r2SCAN predicts that InSr2Si2 (P4/mbm) has an absorptive part ε2 of the interband dielectric function averaged from 800 to 2500 nm of 24. HSE06 predicts that GaScO3 (Pnma) has a calculated VBM–CBM gap of 6.22 eV. r2SCAN gives Ru3Ta2Ca (P4/mmm) a DOS(EF) of 0.28 per eV per atom. r2SCAN predicts that K2AmTe3O12 (R-3m) has an ab-plane effective electron mass of 6.9 m₀ and an effective electron mass in the c direction of 4.2 m₀.